First-principles data

Formula  System  Theory  Remark  Result
Q³ α-cristobalite SiO2(101) surface (4.9 SiOH nm⁻²)  band of the rock of CH3 bonded to N (mixed with the antisymmetric deformation of CH3 bonded to N; the highest in wavenumber of 3 such; 3 modes per cell) at the reacting site after the step Mg-O-H* + Hf(NMe2)4 → Mg-O-Hf(NMe2)3* + HNMe2 (earlier: MgCp2 binds at O-H and loses Cp as CpH, then H2O replaces the grafted group's Cp with OH, releasing CpH), A_cell = 1.6 nm²  rev-vdW-DF2  not checked against measurements; the product may have lower forms  infrared intensity (per cell, field normal to the surface) 23 km/mol
an extra La atom in amorphous MgSiO3  charge +3, Fermi level at mid-gap, mean over cells' lowest sites  r2SCAN meta-GGA  not checked against measurements; a learned potential made the glass  solution energy (against bulk La) -4.55 eV; solution energy (against a free La atom) -8.47 eV
Si (silicon)  pair made of a vanadium interstitial and a substitutional gold atom, total magnetic moment 2 μB for q = 0 and 3 μB for q = -1  r2SCAN meta-GGA  such values missed their lab check  relaxation energy (charge 0, from the geometry of charge -1) 0.06 eV; Huang Rhys factor (charge 0, from the geometry of charge -1) 2.1; effective phonon energy (charge 0, along the 0/-1 configuration coordinate) 29 meV; relaxation energy (charge -1, from the geometry of charge 0) 0.06 eV; Huang Rhys factor (charge -1, from the geometry of charge 0) 2.0; effective phonon energy (charge -1, along the 0/-1 configuration coordinate) 31 meV
interphase-boundary diffusion of B along coincidence-matched Rh(111)/N-terminated WC-prototype TaN(0001)  surface cell ratio 16:13, misorientation 13.9°, ε1 = 1.5% and ε2 = 1.5% in TaN  DFT (PBEsol)  the same calculation in r2SCAN missed its lab check; an idealized interface  segregation energy from its most stable site in bulk Rh (negative if bound) -0.27 eV
Sn/Cu(111) (single adatom, B step, triangular microfacet)  -  transition-state theory on PBEsol with r²SCAN+rVV10's prefactor  the same calculation in r2SCAN+rVV10 missed its lab check on barriers; only a scale, as the barrier is under 3 kT  rate per path of hopping on the terrace (25 °C) 2e+11 s⁻¹; rate per path of hopping on the terrace (100 °C) 2.9e+11 s⁻¹; rate per path of hopping on the terrace (250 °C) 4.3e+11 s⁻¹; rate per path of hopping on the terrace (400 °C) 5.3e+11 s⁻¹
GaSb (gallium antimonide)  hydrogen–vacancy complex (H_{i}–V_{Sb}), charge +2, C3v symmetry, local vibrational mode: the highest of 2, mainly a stretch of Ga-H  r2SCAN meta-GGA  -  isotope shift of the harmonic wavenumber (D in place of the defect's H) -500.8 cm-1; harmonic H/D wavenumber ratio (D in place of the defect's H) 1.404
Sn–N hydrolysis step in wet etching of surface-oxidized tin nitride by aqueous acid (H3O⁺ on the Sn(OH)3-NHSn(OH)3 cluster)  microsolvated by 3 additional H2O, c(etchant) = 1 mol/L, bond hydrolysis  ωB97M-V/C-PCM//B3LYP-D4  this method missed its lab check; rough, as its top isn't a saddle; the metal has fewer neighbors than in many solids, so may react far more easily than its film; the metal may hold too few waters; ωB97M-V's barriers on metals are below measured ones; forms with a further bridge, which can be much lower, were left out  Gibbs energy barrier at 25 °C (largest rise from the reactants or any minimum reached first) 69.6 kJ/mol; log10 of the Eyring rate per bond in s⁻¹ (25 °C, 1 mol/L of etchant) 0.6
reaction AlH3(N(CH3)3)* → AlH3* + N(CH3)3* on Rh(111) precovered with 2.5 Me-amd per nm²  1.57 nm² cell, Me-amd: N,N'-dimethylacetamidinate  optB88-vdW//rev-vdW-DF2  the same calculation in rev-vdW-DF2 missed its lab check on clean surfaces' barriers; it may split as it lands; no saddle, and the path may rise further  energy of the proposed path's top above the adsorbed reactant 1.16 eV